Simulation summary

- the reaction Rh(CO)4* → Rh(CO)3* + CO* on Rh(111) precovered with 4.0 O per nm², 1.01 nm² cell: r2SCAN+rVV10//rev-vdW-DF2 (remark: the same calculation in rev-vdW-DF2 missed its lab check on clean surfaces' barriers; a ligand is bound by another atom than usual; the layer rearranges into a higher form than its reference, and a lower one may exist; the search may have missed a lower arrangement of the layer; the slab's lower magnetic state isn't used) activation energy (E_a) relative to the adsorbed reactant state 0.17 eV
- tetragonal PbTiO₃(001) film (space group P4mm) between two short-circuited SrO-terminated SrNbO₃(001) electrodes, ferroelectric thickness 17 cation layers, TiO₂ terminal planes, cubic perovskite SrNbO₃ contacts strained to match the film, ideally abrupt interfaces, one domain: r2SCAN+rVV10 (remark: not checked against measurements; sensitive to the k-mesh; carriers spilled into the film in r2SCAN+rVV10, so barriers and fields reflect a pinned band edge, not the interface) out-of-plane E-field in the film (negative if depolarizing) -1.6 MV/cm
- TiN(111), with a full layer of O in the places of the next N, after adsorbing 6.5 F per nm², removal of one surface atom as TiF2(g), 0.93 nm² cell: rev-vdW-DF2//r2SCAN+rVV10 (remark: not checked against measurements; a rebuilt layer, which a real surface needn't reach; an upper bound) ΔE_rem (minimum over sites found, any ligands supplied by the surface) 5.57 eV
- reaction LaH(g) → La(g) + H(g): r2SCAN-D4//ωB97X-D3(BJ) (remark: not checked against measurements; includes a large, rough spin-orbit shift; an atom's spin-orbit lowering may be too small) ΔE_diss(0 K) 2.63 eV
- a-In–Ga–Zn–O with cation ratio In:Ga:Zn = 3:1:2, Ga atom (bonded to 4 O; 3.48 Å from the defect) at interstitial H (charge +1; as a hydroxyl; nearest metals Zn at 2.3 Å, Zn at 2.4 Å, In at 2.6 Å, In at 2.6 Å and In at 2.8 Å): HSE06 on r2SCAN geometries (remark: such values missed their lab check; a learned potential made the glass) ⁷¹Ga quadrupolar coupling constant C_Q 18.0 MHz
- (011̄2) surface of InF₃, reaction In* + 3 F* + H(Me2amd)(g) → In vacancy + InF2(Me2amd)(g) + HF(g) (Me2amd = N,N'-dimethylacetamidinate) at a top In atom (originally bonded to 6 F), 1.17 nm² surface cell: r2SCAN+rVV10 (remark: this method missed its lab check on which materials etch) overall energy of reaction per atom etched 4.31 eV
- amorphous InGaZnO₄ with 6.9 OH groups per square nanometer, reaction O-H* + O-AlMe2* → (O)2AlMe* + CH4 (later ligand exchange; following O-H* + AlMe3 → O-AlMe2* + CH4; the grafted Al is bonded to one O and one OH of the surface), 1.16 nm² surface cell: RPBE//r2SCAN+rVV10 (remark: not checked against measurements; one patch of a glass that a learned potential made) ΔE to the non-interacting products (reaction energy) -0.65 eV, reaction energy with products still adsorbed -0.56 eV, product desorption energy -0.10 eV
- Ir(111) with one top-layer Ir atom replaced by P: r2SCAN+rVV10 on rescaled rev-vdW-DF2 geometries (remark: the same calculation in rev-vdW-DF2 missed its lab check on pure metals) formation energy of substitutional P at the Ir site relative to PH₃(g) − 3/2 H₂(g) and Ir(s) -0.38 eV, segregation energy E_seg with respect to the same type of site at a depth of 4.4 Å (negative if this site is favoured) -1.65 eV